DFT results

According to PET-MAD-S 1.6 (machine-learned potential), orthorhombic MoRu (Amm2) has a formation energy per atom of 0.2 eV atom⁻¹.

According to DFT-PBEsol, GeSn2N4 (Pm) (at 6 GPa) has a distance from Sn to its farthest first-shell neighbor of 2.125 angstrom and a volume change of -5.554 %.